[r²SCAN] TiTa₂Co₉ (space group P4/mmm, #123): magnetic moment = 0.54 μB per atom
[r2SCAN+U] GdCu₂O₄ (space group C2/c, #15): lead of the best altermagnetic order over the best other = -0.4 meV per magnetic atom